Computed values

Q: What does r2SCAN+rVV10 give for the (010) surface of NaHoCl4 (space group P2/c)?
A: The adsorption energy of CO calculated with this run's functional is -0.31 eV.

Q: What does r2SCAN+rVV10 give for the TbScCl$_6$ (110) surface (space group #102)?
A: The adsorption energy of CO calculated with this run's functional is -0.73 eV.

Task: estimate the r2SCAN+rVV10 result for the HoNa3Cl6 (001) surface (space group P2_1/c).
Answer: adsorption energy of CO calculated with this run's functional -0.29 eV

Q: What does r2SCAN+rVV10 give for the ErLuCl$_6$ (001) surface (space group #5)?
A: The adsorption energy of CO calculated with this run's functional is -0.08 eV.